Calculated properties

formula  space group  case  theory  remark  result
alpha-Ge  -  vanadium interstitial, at the measured lattice, charge +1, spin 2, about Td symmetry, nucleus: Ge with 4 Ge at 2.43 to 2.45 Å, 5.01 Å from the atom with the most spin, mean of 4 alike  DD-PBE0 on HSE06 geometries  a mean over unlike nuclei or directions; the isotropic part lacks core polarization  isotropic hyperfine coupling A<sub>iso</sub> of the ⁷³Ge nucleus -4.05 MHz; ⁷³Ge axial hyperfine parameter b (defined by A∥ = a + 2b) -0.04 MHz
hexagonal La<sub>2</sub>O<sub>3</sub>  P-3m1  Hf–vacancy defect pair (Hf<sub>La</sub>–V<sub>La</sub>), charge -3, spin 1/2, about C1 symmetry, nucleus: La with 7 O at 2.32 to 2.76 Å, 3.86 Å from the atom with the most spin  DFT-HSE06  not fully relaxed; probably depends on the cell's size; the isotropic part lacks core polarization  A<sub>iso</sub>(¹³⁹La) 21.2 MHz; anisotropic HF constant b of ¹³⁹La (defined by A∥ = a + 2b) -0.39 MHz
bare w-ZnO(10-10)  -  ordered monolayer of the alcohol C18H38O (R-OH → RO* + H*, R = octadecyl, H* on a surface anion), grafting density 2.98 molecules/nm², 1 per simulation cell  rev-vdW-DF2  this kind of calculation missed its lab check  SAM thickness (uncoated surface's top atom to molecules' top atom, H atoms excluded) 13.1 Å
reaction AlH2(iPr-amd)* → AlH2* + iPr-amd* on Al-terminated Ni2Al3(10-11)  -  iPr-amd: N,N'-diisopropylacetamidinate  optB88-vdW//rev-vdW-DF2  this method puts whole depositions too far uphill  reaction energy E<sub>rxn</sub>, non-interacting separate adsorbates -0.33 eV
bare amorphous Al2O3  -  etch step (*Cl)(*O)(*OH)2AlCl2 → the surface without it + AlCl3(g) (AlCl3 leaving; once the site has reacted with 3 HCl), at the Al that starts bonded to O at 1.87, O at 1.94, O at 1.99, Cl at 2.25, Cl at 2.35 and Cl at 2.43 Å, whose 1.94 Å bond breaks, whose 1.87 Å bond breaks, whose 1.99 Å bond breaks, 1.11 nm² cell  HSE06-D3(BJ)//r²SCAN+rVV10  one patch of a glass that a learned potential made  calculated band gap of the thin slab before the reaction step, including surface states 4.69 eV; E<sub>HOMO</sub> (slab, before reaction, vs. vacuum) -8.31 eV; slab LUMO energy vs. vacuum before the reaction step -3.62 eV; calculated electronic gap of the thin product slab (surface states included, no gas-phase products present) 5.29 eV; highest occupied eigenvalue of the reacted slab, referenced to the vacuum level, with no gas-phase products present -7.61 eV; E<sub>LUMO</sub> − E<sub>vac</sub> of the slab (after the step, any gaseous product desorbed) -2.32 eV
interfacial Ti at coincident Rh(111)/TiN(001)  -  1.00 nm² of interface per solute atom, surface cell ratio 16:11, relative rotation 4.3°, residual TiN strain 2.4% / -0.8%  DFT-r2SCAN  not checked against measurements; an idealized interface, with no sites tried inside the TiN; the host has moments that may be an artifact  free-surface segregation energy of a solute from a substitutional site in bulk Rh to the TiN fracture surface (negative if bound) 4.75 eV
C on O's site with added H near the interface of amorphous Al2O3 on β-Ga2O3(-201)  -  β-Ga<sub>2</sub>O<sub>3</sub>, d = 3.4 Å from interface 1  DFT-r2SCAN  one site in one model; includes a wider rearrangement of the stack; an unsure charge correction; its depth differs with its charge; the passivant doesn't stay bonded at the defect; not checked against measurements  binding energy (positive if bound) relative to interstitial H 4.3 Å into the β-Ga2O3 (Fermi level at the VBM of β-Ga2O3) -0.56 eV
reaction CH<sub>3</sub>* + O* → CH<sub>2</sub>* + OH* on the Ir(100) surface  -  -  harmonic transition-state theory on RPBE//rev-vdW-DF2  -  log10 of the site-normalized backward rate constant in s⁻¹ at unit coverages, 300 °C 3.0
bare Ta(110)  -  ordered monolayer of the phosphonic acid C11H25O4P (R-PO(OH)2 → RPO3H* + ½ H2, R = 11-hydroxyundecyl), 4.35 molecules per nm², 1 per cell  r²SCAN+rVV10 on rev-vdW-DF2 geometries  this kind of calculation missed its lab check; such changes were mostly too negative  Φ<sub>coated</sub> − Φ<sub>uncoated</sub> -2.71 eV
H_i near the a-Al<sub>2</sub>O<sub>3</sub>/1L-MoS<sub>2</sub> interface  -  6.5 Å deep in the amorphous Al<sub>2</sub>O<sub>3</sub> measured from interface #1, number of bonds: 1 to O for charge +1 e, 2 to Al for charge -1 e  TASK  one site in one model; shallow levels aren't counted  stable charge state q for all Fermi levels in the gap of the MoS<sub>2</sub> monolayer 1 e
reaction Hf(HN(CH3)2)(N(CH3)2)(NH2)* → Hf(N(CH3)2)(NH2)* + HN(CH3)2* on Hf/N-terminated HfN(100)  -  -  rev-vdW-DF2  this method puts whole depositions too far uphill  reaction energy E<sub>rxn</sub>, non-interacting separate adsorbates -0.14 eV
Al  Fm-3m  molybdenum atoms randomly occupying aluminum lattice sites, 5.8 for every 100 atomic sites of the perfect crystal  DFT-PBEsol  -  root-mean-square displacement of atoms from their ideal lattice positions 0.09 Å; ε₁,max over all cells, relative to the perfect crystal at equal volume, ±2 points 0.7 %
reaction Ti(C6H6)2* → Ti(C6H6)* + C6H6* on Si-terminated C54-TiSi2(111) precovered with 1.7 C6H6 per nm²  -  surface cell area 1.82 nm²  optB88-vdW//rev-vdW-DF2  the same calculation in rev-vdW-DF2 missed its lab check on clean surfaces' barriers; the path may rise further; any barrier to entering the layer is left out; only an estimate, as no saddle converged  transition-state energy relative to the gas-phase reactant -0.62 eV
zinc-blende ZnSe  F-43m  Sn incorporated on the Zn sublattice (Sn<sub>Zn</sub>), total magnetic moment 1 μB for q = +1 and 0 μB for q = 0  DFT-HSE06  -  (1+/0) level relative to the valence band maximum 1.49 eV; (1+/0) level's depth below the conduction band minimum 0.93 eV
indium gallium oxide (amorphous, 2 In per 1 Ga)  -  In atom (neighbours O at 2.11, 2.16, 2.32, 2.33 and 2.38 Å; H at 1.85 Å; nearest metal In at 3.28 Å; 1.85 Å from the defect) at interstitial H (charge -1; as H on metal; nearest metals In at 1.8 Å, In at 2.0 Å, In at 2.1 Å, Ga at 3.2 Å and In at 3.5 Å)  DFT-r2SCAN  not checked against measurements; a learned potential made the glass; usually not the lowest form at this charge; without the cell's charged background, about 0.2 eV higher per unit of positive charge; with the core hole its sign may differ  In 1s BE shift (initial state only) vs. mean In BE of the defect-free film 0.35 eV; defect-induced initial-state shift in the In 1s binding energy of the same atom 0.43 eV
the aqueous cleavage of the Si-Ge bond of Si(OH)3-Ge(GeH3)3 (a cluster model of SiGe) by water  -  3 further explicit waters, in pure water, associative path  ωB97M-V/SMD//B3LYP-D4  this method missed its lab check; ωB97M-V's barriers for Ge and SiGe are far above those from measured etch rates  largest free energy barrier at 25 °C measured from the reactants or any preceding minimum 61.0 kJ/mol; per-bond log10 TST rate (rate in s⁻¹) in water alone at T = 25 °C 2.1
vacuum-separated HfO<sub>2</sub> (101) slab containing 3 cation layers and constructed from the monoclinic structure (space group P21/c)  -  zero adsorbate coverage  r²SCAN+rVV10  not checked against measurements; the film left that phase as it relaxed, and what it became depends on the search  half the slab's total excess 2D stress along the 5.18 Å lattice vector (tensile positive) 2.06 N/m; surface excess stress per side of the slab, at right angles to the 5.18 Å cell axis (negative if compressive) 2.18 N/m; excess shear stress abs(σ<sub>12</sub>) per slab surface (axis 1 along the 5.18 Å lattice vector) 4.53 N/m
single Sr atom on free-standing ML 1H-MoSe<sub>2</sub> with a pair of nearest-neighbour vacant Se columns  -  in its adsorbed configuration  r²SCAN+rVV10  this method missed its lab check  distance from the sheet's mid-plane 2.63 Å
gas-phase reaction Si(OCH<sub>3</sub>)<sub>4</sub> + PH<sub>3</sub> → CH<sub>3</sub>OSi(OCH<sub>3</sub>)(PH<sub>2</sub>)OCH<sub>3</sub> + CH<sub>3</sub>OH  -  -  ωB97M-V//ωB97X-D3(BJ)  this method missed its lab check on activation energies  activation enthalpy at 298 K relative to the separated reactants on the singlet surface 207.6 kJ/mol
4H-SiC  -  C–Cl defect pair (C<sub>Si</sub>–Cl<sub>C</sub>), 4H polytype, charge 0, spin 1/2, on the hexagonal site of C and the quasi-cubic site of Si, about Cs symmetry, nucleus: C with 3 C at 1.60 to 1.61 Å, part of the defect, 4.25 Å from the atom with the most spin  r²SCAN on HSE06 geometries  -  site spin magnetisation (Voronoi-cell integration) 0.001 electrons
compacted amorphous SiO<sub>2</sub>  -  reaction Si-O + NH3 → Si-NH2 + H-O of one molecule with one Si-O bond, for one representative 1.61 Å Si–O bond, attacked Si coordinated by 4 O, leaving O by 2 Si, Si–O–Si angle 148°  rev-vdW-DF2 on r²SCAN+rVV10 geometries  barely checked against measurements; the glass is a bond-switching model; probably about 0.2 eV too low, to judge by coupled cluster on molecules; a higher saddle may lie on the way  ΔE‡ (relative to the separated gas molecule and glass) 2.19 eV; energy barrier relative to the most stable pre-reaction complex at the bond 2.26 eV
NbSi2  P6222  O migration by the interstitial mechanism  PBEsol on rescaled r²SCAN geometries  not checked against measurements; reaching this path from the most stable site may cost more  classical energy barrier to three-dimensional migration (no ZPE) 0.80 eV; E<sub>m</sub> for 3D diffusion (incl. r2SCAN ZPE) 0.78 eV
Cr(001)/wz-AlN(0001)/Cr(001) heterostructure under short-circuit conditions  -  8 cation planes thick, bcc Cr strained to fit the film, abrupt single-domain model, at the interface that the polarization points away from  r²SCAN+rVV10  not checked against measurements  interface distance d from the film's terminal cations to the electrode's first atomic layer 2.45 Å; interface-plane rumpling on the electrode side 0.28 Å; areal charge density σ of the nearer electrode half from Bader analysis 4.55 e/nm²; Bader atomic charge averaged over the film's outermost N atoms -2.20 e; maximum vertical offset Δz of the film's N from its outermost cations (positive toward the electrode) 0.63 Å
SnF<sub>4</sub>(001) surface  -  reaction Sn* + 4 F* + 3 Ga(NMe2)3(g) → Sn vacancy + SnF(NMe2)3(g) + 3 GaF(NMe2)2(g) at a top Sn atom (originally bonded to 6 F), 1.65 nm² surface cell  HSE06-D3(BJ)//r²SCAN+rVV10  r2SCAN+rVV10 missed its lab check on which materials etch  overall energy of reaction per atom etched 3.31 eV
HCOOH* → COOH* + H* on Mo(321) already carrying 9.0 × 10¹⁴ CO/cm²  -  surface cell area 1.11 nm²  r²SCAN+rVV10//rev-vdW-DF2  the same calculation in rev-vdW-DF2 missed its lab check on clean surfaces' barriers; the layer has a lower arrangement that the search missed; the layer rearranges into a higher form than its reference, and a lower one may exist; the search may have missed a lower arrangement of the layer  transition-state destabilization relative to the clean surface, both energies referenced to the gas (positive = less stable) 0.96 eV
HfZrO<sub>4</sub>  Pc  Sc–vacancy defect pair (Sc<sub>Hf</sub>–V<sub>O</sub>), O site, 2 Hf + 1 Zr neighbours at a mean 2.11 Å, net moment 1 μB at charge 0 and 0 μB at charge -1, metastable form at charge -1  HISS + one-dimensional multiphonon theory with HSE06 coupling  depends on where the coupling is taken; such values missed their lab check badly, and real capture can be far faster  σ<sub>n</sub> (direct multiphonon, 300 K, q = 0) 5.6e-15 cm²
amorphous AlF3  -  ligand transfer F* + Sn(acac)2 → acac* + SnF(acac), which hands acac to a top Al atom (originally bonded to 5 F), 1.39 nm² cell  r²SCAN+rVV10  not checked against measurements; one site of one small amorphous model  adsorption energy E<sub>ads</sub> prior to reaction, with negative values for exothermic adsorption -2.36 eV; ΔE<sub>rxn</sub> (separated reactants → separated products) -0.62 eV; ΔE from separated reactants to adsorbed products, prior to desorption -1.36 eV; desorption energy of the product molecule 0.74 eV
interstitial H near the interface of HfO2 on GaAs(110)  -  5.4 Å into the amorphous HfO2 from interface 1, the upper (110) face of GaAs against HfO2, bonded to 1 O at charge +1, bonded to 2 Hf at charge -1  DFT-HSE06  one site in one model; the H stays a proton, with its electrons on the stack's own atoms; this method missed its lab check  isotropic 177Hf hyperfine parameter at the most spin-polarized atom in charge state 0 237.9 MHz
gaseous Si(OH)3(OMe)  -  name: trihydroxy(methoxy)silane  binary-encounter-Bethe (BEB) theory on G0W0 levels//ωB97X-D3(BJ)  not checked against measurements  total electron-impact ionization cross section at 12 eV 0.0543 Å²; total electron-impact ionization cross section at 15 eV 0.935 Å²; total electron-impact ionization cross section at 20 eV 3.39 Å²; total electron-impact ionization cross section at 30 eV 7.53 Å²; total electron-impact ionization cross section at 50 eV 11.5 Å²; total electron-impact ionization cross section at 70 eV 12.8 Å²
zinc-blende GaP  -  Cd–Si defect pair (Cd<sub>Ga</sub>–Si<sub>Ga</sub>), charge state 0, Cs symmetry  RPBE at r²SCAN's lattice  -  average Si–P bond length (4 bonds of the defect Si, 64-site supercell, single k-point) 2.273 Å
gaseous SOCl  -  name: chlorooxosulfur  G0W0@ωB97X-D3(BJ)//ωB97X-D3(BJ)  not checked against measurements  negative of the energy of occupied level 13 relative to vacuum, counted from the highest, degenerate levels grouped 21.7 eV; negative of the energy of occupied level 14 relative to vacuum, counted from the highest, degenerate levels grouped 26.8 eV; negative of the energy of occupied level 15 relative to vacuum, counted from the highest, degenerate levels grouped 32.8 eV; negative of the energy of occupied level 16 relative to vacuum, counted from the highest, degenerate levels grouped 33.5 eV
amorphous multicomponent oxide with In, Ga and Zn cations in a mole ratio of 5:1:6  -  Zn atom (neighbours O at 1.90, 1.95, 1.99 and 2.09 Å; nearest metal Zn at 2.89 Å; 2.65 Å from the defect) at interstitial H (charge +1; as a hydroxyl; nearest metals Zn at 2.5 Å, Zn at 2.5 Å, Zn at 2.5 Å, Zn at 2.6 Å and Zn at 2.8 Å)  HSE06 ΔSCF on r²SCAN geometries  not checked against measurements; a learned potential made the glass; includes a lasting rearrangement of the glass; without the cell's charged background, about 0.2 eV higher per unit of positive charge  zinc 2p core-level binding energy minus its mean value in the film without defects 0.00 eV